DFT results

crystal	system	theory	minimum Mg–Mg distance within the cluster [Å]	minimum distance to surface Se atoms [Å]	Hirshfeld net spin population N↑ − N↓ of the cluster [μ_B]	adhesion energy relative to the free cluster frozen in its supported geometry (positive = bound) [eV]
a 6-atom Mg cluster on monolayer WSe2	lowest flat-lying form	r²SCAN+rVV10	3.12	2.96	0.0	2.54